Crystal  Case  Method  Remark  Co dopant magnetic moment [Bohr magnetons]
Co at the Σ9 (114)[1-10] symmetric tilt grain boundary in fcc Cu  substituting for Cu, 3.69 solute atoms per nm²  LDA  a lower structure may exist; the solute's site lies off the boundary plane  1.49
Co at the Σ5 (210)[001] symmetric tilt grain boundary in fcc Ir  substitutional at Ir site, 1.21 solute atoms/nm²  PBEsol  -  1.42